Calculated properties

crystal; space group; system; method; remark; result
La2RhIrGe4; No. 38; -; DFT (r2SCAN); -; "electric field gradient Vzz at Ir 3.81 ×10²¹ V/m²; EFG asymmetry (Ir) 0.94; magnitude of CQ(Ir) 75.2 MHz; highest Ir NQR frequency 42.8 MHz"
Au3In; P63/mmc; -; DFT (r2SCAN); -; "electric field gradient Vzz at Au 4.43 ×10²¹ V/m²; EFG asymmetry (Au) 0.61; magnitude of CQ(Au) 58.6 MHz; highest Au NQR frequency 31.1 MHz"
1T-TaSe2; P-3m1; -; r2SCAN+rVV10; -; daylight transmittance of a 10 nm film 59 %
Y5Ru2O12; C2/m; -; DFT (r2SCAN); -; energy above hull (E_hull) 0.0 meV per atom
Ga4GeSb2Te; No. 121; point defect Cr_Ga; hybrid DFT (HSE06); -; "charge-state transition level (0/-) referenced to the VBM 0.39 eV; charge-state transition level (0/-) under the CBM 0.52 eV"
Ac2GaSi; No. 11; -; DFT (r2SCAN); -; "electric field gradient Vzz at Ga 4.36 ×10²¹ V/m²; EFG asymmetry (Ga) 0.95; magnitude of CQ(Ga) 18.0 MHz; highest Ga NQR frequency 10.3 MHz"
LaCuOS; P4/nmm; neutral La vacancy, La-rich; DFT (r2SCAN); ends as another defect, in which one Cu atom has left its own site and ends 1.1 Å from the empty one; ΔEf 7.8 eV
Co2Ti3P6TeO24; No. 146; -; r2SCAN+U shifted to the HSE06 gap; -; RI at 589 nm 1.39